Simulation summary

| Compound | System | Functional | Remark | Result |
|---|---|---|---|---|
| As2Se3 (amorphous) | one H2 molecule, at the bottleneck in one periodic cell, closest contact 2.63 Å between H of the gas and Se of the glass, opening centred 1.52 Å from the nearest atom of the undisturbed structure | rev-vdW-DF2 on r²SCAN+rVV10 geometries | not checked against measurements; a learned potential made the glass | E_a for permeation (highest transition state on the easiest route through the glass vs. the free gas) 0.29 eV; diffusion barrier (highest point on the lowest-barrier path through the glass, relative to the lowest-energy site) 0.38 eV |
| amorphous GeO2 | one triplet O2 molecule, at one cell's bottleneck, in a ring of 8 Ge and 8 O atoms, centred 2.1 Å from the nearest atom of the undisturbed glass, closest contact O to O 2.54 Å | r²SCAN+rVV10 | not checked against measurements; a learned potential made the glass; the search can miss sites where the gas takes an electron or reacts | E_a for permeation (highest transition state on the easiest route through the glass vs. the free gas) 0.40 eV; diffusion barrier (highest point on the lowest-barrier path through the glass, relative to the lowest-energy site) 0.69 eV; zero-point energy correction to the permeation barrier 0.05 eV |
| Si-rich hydrogenated amorphous silicon nitride (a-SiN:H, 13 at.% H, Si52N56H16 supercell) | one NH3 molecule, at one supercell's bottleneck, with a closest H–H contact of 1.31 Å and its centre 1.57 Å from the nearest atom of the empty host | r²SCAN+rVV10 | not checked against measurements; the glass is a bond-switching model; bonds of the glass change; for the intact gas, which may also react with the glass; the gas only turns or shifts at the saddle; a lower path may be missing | E_a for permeation (highest transition state on the easiest route through the glass vs. the free gas) 3.23 eV; diffusion barrier (highest point on the lowest-barrier path through the glass, relative to the lowest-energy site) 4.19 eV; zero-point energy correction to the permeation barrier 0.14 eV |
| MgSiO3 (amorphous) | one Kr atom, at one cell's bottleneck, in a ring of 3 Mg, 6 Si and 9 O atoms, centred 1.11 Å from the nearest atom of the undisturbed glass, closest contact Kr to O 2.61 Å | r²SCAN on r²SCAN+rVV10 geometries | not checked against measurements; a learned potential made the glass; bonds of the glass change; a lower path may be missing | E_a for permeation (highest transition state on the easiest route through the glass vs. the free gas) 4.66 eV; diffusion barrier (highest point on the lowest-barrier path through the glass, relative to the lowest-energy site) 3.20 eV |
| GeSe (amorphous) | one H2 molecule, at the bottleneck in one periodic cell, closest contact 2.54 Å between H of the gas and Se of the glass, opening centred 2.11 Å from the nearest atom of the undisturbed structure | r²SCAN+rVV10 | not checked against measurements; a learned potential made the glass | E_a for permeation (highest transition state on the easiest route through the glass vs. the free gas) 0.66 eV; diffusion barrier (highest point on the lowest-barrier path through the glass, relative to the lowest-energy site) 0.76 eV; zero-point energy correction to the permeation barrier 0.11 eV |
| TiO2 (amorphous) | one N2 molecule, at one cell's bottleneck, in a ring of 6 Ti and 6 O atoms, centred 1.52 Å from the nearest atom of the undisturbed glass, closest contact N to Ti 2.09 Å | r²SCAN on r²SCAN+rVV10 geometries | not checked against measurements; a learned potential made the glass; bonds of the glass change; one of the path's saddles is unconfirmed, so the barrier may be too low; a lower path may be missing | E_a for permeation (highest transition state on the easiest route through the glass vs. the free gas) 4.34 eV; diffusion barrier (highest point on the lowest-barrier path through the glass, relative to the lowest-energy site) 2.72 eV |
| amorphous SiO_x network with stoichiometry x = 1.5 (represented by Si44O66) | one triplet O2 molecule, at one cell's bottleneck, in a ring of 7 Si and 7 O atoms, centred 2.32 Å from the nearest atom of the undisturbed glass, closest contact O to O 2.50 Å | r²SCAN+rVV10 | not checked against measurements; the glass is a bond-switching model; the search can miss sites where the gas takes an electron or reacts | E_a for permeation (highest transition state on the easiest route through the glass vs. the free gas) 0.59 eV; diffusion barrier (highest point on the lowest-barrier path through the glass, relative to the lowest-energy site) 0.90 eV; zero-point energy correction to the permeation barrier 0.05 eV |
| amorphous Si36F8O68 representing fluorosilicate glass (SiOF) with 7 at.% F | one NH3 molecule, at one cell's bottleneck, in a ring of 10 Si and 10 O atoms, centred 2.28 Å from the nearest atom of the undisturbed glass, closest contact H to O 2.07 Å | PBE0-D3(BJ) on r²SCAN+rVV10 geometries | not checked against measurements; the glass is a bond-switching model | E_a for permeation (highest transition state on the easiest route through the glass vs. the free gas) 0.15 eV; diffusion barrier (highest point on the lowest-barrier path through the glass, relative to the lowest-energy site) 0.75 eV |
| CaMgSi2O6 (amorphous) | one H2 molecule, at one cell's bottleneck, in a ring of 4 Ca, 1 Mg, 1 Si and 6 O atoms, centred 1.93 Å from the nearest atom of the undisturbed glass, closest contact H to O 2.01 Å | PBE0-D3(BJ) on r²SCAN+rVV10 geometries | not checked against measurements; a learned potential made the glass | E_a for permeation (highest transition state on the easiest route through the glass vs. the free gas) 0.75 eV; diffusion barrier (highest point on the lowest-barrier path through the glass, relative to the lowest-energy site) 0.81 eV |
| InGaZnO4 (amorphous) | one Ne atom, at one cell's bottleneck, in a ring of 2 Ga, 1 In, 2 Zn and 5 O atoms, centred 0.91 Å from the nearest atom of the undisturbed glass, closest contact Ne to Zn 2.15 Å | r²SCAN on r²SCAN+rVV10 geometries | not checked against measurements; a learned potential made the glass; bonds of the glass change; the top is approximate, as no saddle converged | E_a for permeation (highest transition state on the easiest route through the glass vs. the free gas) 2.23 eV; diffusion barrier (highest point on the lowest-barrier path through the glass, relative to the lowest-energy site) 1.61 eV |